Formula & Symmetry & System & Functional & Remark & Result \\
\hline
monoclinic Ga2O3 & - & Se-on-O substitution (SeO), charge +3, spin 1/2, on the O site with 3 Ga at a mean 1.91 Å, about C1 symmetry, nucleus: O with 3 Ga at 1.85 to 1.97 Å, 2.95 Å from the atom with the most spin & PBEsol on HSE06 geometries & this charge is never the stable one & isotropic part of the ¹⁷O hyperfine tensor -14.8 MHz; uniaxial hyperfine constant b of the oxygen-17 nucleus (A∥ = a + 2b) -9.38 MHz; oxygen-17 quadrupole coupling constant (QCC) 5.75 MHz; spin density integrated over the atom's Voronoi cell 0.062 electrons \\
baddeleyite-type HfO2 & - & Mg-on-Hf substitution paired with an Y-on-Hf substitution (MgHf–YHf), charge 0, spin 1/2, about C1 symmetry, nucleus: O with 1 O at 1.32 Å, 1 Hf at 2.26 Å and 1 Y at 2.39 Å, 1.32 Å from the atom with the most spin & r2SCAN on HSE06 geometries & in a test radical the isotropic part was over 25% off the all-electron value & isotropic part of the ¹⁷O hyperfine tensor -55.9 MHz; uniaxial hyperfine constant b of the oxygen-17 nucleus (A∥ = a + 2b) -66.3 MHz \\
theta-Al2O3 & C2/m & Hf-on-Al substitution paired with an Al vacancy defect (HfAl–VAl), charge -1, spin 1/2, on the Al site with 4 O at a mean 1.77 Å and the Al site with 6 O at a mean 1.93 Å, about Cs symmetry, nucleus: O with 2 Al at 1.89 to 1.90 Å, with the most spin & r2SCAN on HSE06 geometries & in a test radical the isotropic part was over 25% off the all-electron value & isotropic part of the ¹⁷O hyperfine tensor -102 MHz; uniaxial hyperfine constant b of the oxygen-17 nucleus (A∥ = a + 2b) -129 MHz \\
MgO & Fm-3m & Li on Mg's site next to Ti on Mg's site, charge 0, spin 1/2, about Cs symmetry, nucleus: O with 1 Ti at 2.05 Å, 4 Mg at 2.06 to 2.11 Å and 1 Li at 2.21 Å, 2.05 Å from the atom with the most spin & hybrid DFT (HSE06) & - & isotropic part of the ¹⁷O hyperfine tensor 1.20 MHz; uniaxial hyperfine constant b of the oxygen-17 nucleus (A∥ = a + 2b) -4.63 MHz; oxygen-17 quadrupole coupling constant (QCC) -0.93 MHz; η_EFG 0.27; spin density integrated over the atom's Voronoi cell 0.029 electrons; net p-electron spin within the atom's projector augmented-wave sphere 0.011 electrons \\
cubic Y2O3 & Ia-3 & Zr on Y's site, charge 0, spin 1/2, on the Y site with 6 O at a mean 2.28 Å, about C3 symmetry, nucleus: O with 1 Zr at 2.17 Å and 3 Y at 2.26 to 2.32 Å, 2.17 Å from the atom with the most spin, mean of 3 alike & hybrid DFT (HSE06) & - & isotropic part of the ¹⁷O hyperfine tensor -6.54 MHz; uniaxial hyperfine constant b of the oxygen-17 nucleus (A∥ = a + 2b) -3.64 MHz; oxygen-17 quadrupole coupling constant (QCC) -0.91 MHz; η_EFG 0.49; spin density integrated over the atom's Voronoi cell 0.058 electrons; s-orbital spin population in the atom's PAW sphere 0.001 electrons \\
tetragonal SrTiO3 & I4/mcm & Pt on Ti's site, charge +1, spin 1/2, about C1 symmetry, nucleus: O with 1 Pt at 1.93 Å, 1 Ti at 2.07 Å and 2 Sr at 2.65 to 2.68 Å, 1.93 Å from the atom with the most spin & DD-PBE0 on HSE06 geometries & some of the distortion may be the host's own & isotropic part of the ¹⁷O hyperfine tensor -9.08 MHz; uniaxial hyperfine constant b of the oxygen-17 nucleus (A∥ = a + 2b) -23.4 MHz; oxygen-17 quadrupole coupling constant (QCC) -6.79 MHz; spin density integrated over the atom's Voronoi cell 0.144 electrons \\
HfZrO4 (hafnium zirconium oxide) & Pc & Ag-on-Hf substitution (AgHf), polar orthorhombic phase, Hf and Zr in alternate (001) planes, charge +1, spin 1, about C1 symmetry, nucleus: O with 2 Zr at 2.18 to 2.27 Å, 1 Hf at 2.24 Å, 1 O at 2.35 Å and 1 Ag at 2.52 Å, with the most spin & PBEsol on HSE06 geometries & a lower, rearranged state exists & isotropic part of the ¹⁷O hyperfine tensor -13.2 MHz; uniaxial hyperfine constant b of the oxygen-17 nucleus (A∥ = a + 2b) -41.2 MHz; oxygen-17 quadrupole coupling constant (QCC) -8.47 MHz; spin density integrated over the atom's Voronoi cell 0.543 electrons \\
α-quartz GeO2 & P3_121 & F-on-O substitution paired with a H interstitial (F_O–H_i), charge +1, spin 1/2, about C1 symmetry, nucleus: O with 2 Ge at 1.77 to 1.78 Å, 2.42 Å from the atom with the most spin & hybrid DFT (HSE06) & this charge is never the stable one & isotropic part of the ¹⁷O hyperfine tensor -165 MHz; uniaxial hyperfine constant b of the oxygen-17 nucleus (A∥ = a + 2b) -13.9 MHz; spin density integrated over the atom's Voronoi cell 0.114 electrons; s-orbital spin population in the atom's PAW sphere 0.018 electrons; net p-electron spin within the atom's projector augmented-wave sphere 0.067 electrons \\
monoclinic ZrO2 & P21/c & F on O's site next to N on O's site, charge -1, spin 1/2, on the O site with 4 Zr at a mean 2.21 Å and the O site with 3 Zr at a mean 2.09 Å, about C1 symmetry, nucleus: O with 4 Zr at 2.14 to 2.27 Å, 3.87 Å from the atom with the most spin & PBEsol on HSE06 geometries & - & isotropic part of the ¹⁷O hyperfine tensor 0.29 MHz; uniaxial hyperfine constant b of the oxygen-17 nucleus (A∥ = a + 2b) -3.17 MHz; oxygen-17 quadrupole coupling constant (QCC) -0.60 MHz; spin density integrated over the atom's Voronoi cell 0.034 electrons \\
hafnon (HfSiO4) & - & Co-on-Hf substitution (CoHf), charge +1, spin 3, about C1 symmetry, nucleus: O with 1 Si at 1.64 Å, 1 Co at 1.93 Å and 1 Hf at 2.28 Å, 1.93 Å from the atom with the most spin & r2SCAN on HSE06 geometries & a lower, rearranged state exists; the ground state is unsure; in a test radical the isotropic part was over 25% off the all-electron value & isotropic part of the ¹⁷O hyperfine tensor -18.3 MHz; uniaxial hyperfine constant b of the oxygen-17 nucleus (A∥ = a + 2b) -1.77 MHz \\
alpha-quartz SiO2 & - & Ge-on-Si substitution paired with a Mg-on-Si substitution (GeSi–MgSi), charge -1, spin 1/2, about C1 symmetry, nucleus: O with 2 Si at 1.61 to 1.63 Å, 5.01 Å from the atom with the most spin & r2SCAN on HSE06 geometries & HSE06, which gave the structure, may spread the hole too far; in a test radical the isotropic part was over 25% off the all-electron value & isotropic part of the ¹⁷O hyperfine tensor -2.67 MHz; uniaxial hyperfine constant b of the oxygen-17 nucleus (A∥ = a + 2b) -6.38 MHz \\
rutile TiO2 & P42/mnm & Rh on Ti's site, charge +2, spin 3/2, about C2 symmetry, nucleus: O with 3 Ti at 1.93 to 1.99 Å, 4.5 Å from the atom with the most spin, mean of 4 alike & PBEsol on HSE06 geometries & the ground state is unsure & isotropic part of the ¹⁷O hyperfine tensor -0.33 MHz; uniaxial hyperfine constant b of the oxygen-17 nucleus (A∥ = a + 2b) -0.85 MHz; spin density integrated over the atom's Voronoi cell 0.015 electrons \\
bixbyite In2O3 & - & Pd-on-In substitution (PdIn), charge 0, spin 1/2, on the In site with 6 O at a mean 2.18 Å, about Ci symmetry, nucleus: O with 3 In at 2.11 to 2.18 Å and 1 Pd at 2.27 Å, 2.27 Å from the atom with the most spin, mean of 2 alike & PBEsol on HSE06 geometries & - & isotropic part of the ¹⁷O hyperfine tensor -67.6 MHz; uniaxial hyperfine constant b of the oxygen-17 nucleus (A∥ = a + 2b) -22.1 MHz; oxygen-17 quadrupole coupling constant (QCC) 1.51 MHz; spin density integrated over the atom's Voronoi cell 0.149 electrons \\
A-La2O3 & - & Ge-on-La substitution paired with a La vacancy defect (GeLa–VLa), charge -1, spin 1/2, about C1 symmetry, nucleus: O with 4 La at 2.37 to 2.48 Å, 2.78 Å from the atom with the most spin & DD-PBE0 on HSE06 geometries & this charge is never the stable one & isotropic part of the ¹⁷O hyperfine tensor -7.96 MHz; uniaxial hyperfine constant b of the oxygen-17 nucleus (A∥ = a + 2b) -9.87 MHz; oxygen-17 quadrupole coupling constant (QCC) -1.19 MHz; spin density integrated over the atom's Voronoi cell 0.056 electrons \\
ZrSiO4 & I41/amd & F on O's site, charge 0, spin 1/2, about Cs symmetry, nucleus: O with 1 Si at 1.62 Å and 2 Zr at 2.12 to 2.19 Å, 2.12 Å from the atom with the most spin & PBEsol on HSE06 geometries & this charge is never the stable one & isotropic part of the ¹⁷O hyperfine tensor 3.85 MHz; uniaxial hyperfine constant b of the oxygen-17 nucleus (A∥ = a + 2b) -1.47 MHz; oxygen-17 quadrupole coupling constant (QCC) -2.14 MHz; spin density integrated over the atom's Voronoi cell 0.027 electrons \\